DFT results

crystal & symmetry & expt. & functional & heat of formation [eV atom⁻¹] \\
\hline
Sc7Cr8RhTe8O48 & P-1, #2 & - & r²SCAN+U & -2.2 \\
MgMnTi2O6 & R3, #146 & - & HSE06 hybrid DFT & -2.9 \\
1T-PdTe2 & - & formation enthalpy = -75.75 kJ/mol (298.15 K, solution calorimetry) & r²SCAN+rVV10 & -0.3 \\
Sc2Al & P63/mmc, #194 & - & r2SCAN meta-GGA & -0.4 \\
Sc3C & P-3m1, #164 & - & r²SCAN+rVV10 & -0.4 \\
CuVO2 & R-3m, #166 & - & r2SCAN meta-GGA & -1.9 \\
Bi2MoO6 & Cmce, #64 & - & r²SCAN+rVV10 & -1.8 \\
NiZnSn & F-43m, #216 & - & r2SCAN meta-GGA & -0.2 \\
PbCeN & P4/nmm, #129 & - & r2SCAN meta-GGA & -1.2 \\
CrSiSe3 & R-3, #148 & - & r²SCAN+rVV10 & -0.7 \\
Na2ReBr6 & P-31m, #162 & - & r²SCAN+rVV10 & -1.0 \\
Sc4Ni2In5 & Pbam, #55 & - & r2SCAN meta-GGA & -0.5 \\
chernovite-(Y) (YAsO4) & - & - & r²SCAN+rVV10 & -2.7 \\
Sr5Cd3 & I4/mcm, #140 & - & r2SCAN meta-GGA & -0.3 \\
Mg2SnSiAs4 & I-4, #82 & - & r²SCAN+rVV10 & -0.4 \\
Ag24TeS7F8 & R3 & - & r2SCAN meta-GGA & -0.6 \\